Crystal, Case, Functional, Remark, Result
outward H diffusion at Al₃Sc(111) (Al/Sc termination), "least tightly bound of 9 adsorbed H per cell (10.3 per nm²), returning to its most stable surface site from its most stable site up to 2.15 Å below, with the others kept on the surface", RPBE on rescaled rev-vdW-DF2 geometries, not checked against measurements; the saddle leads to a state with another adatom moved, overall energy barrier without zero-point correction 0.40 eV
H penetration into Rh(111), "14.2 hydrogen adatoms per square nanometer (8 per cell), all left on the surface but the most weakly bound, which moves from its best buried site no deeper than 2.15 Å to its best site 2.15 to 4.3 Å deep", rev-vdW-DF2, not checked against measurements, overall energy barrier without zero-point correction 0.50 eV; ΔE_ZPE (transition state minus initial state) 0.07 eV; pre-exp. factor (300 °C) 7.1e+12 s⁻¹